Within PET-OMat-S (machine-learned potential), tetragonal Ti2PtSi2 (space group P4/mbm, #127) is found to have a volume of 15 Å³ per atom.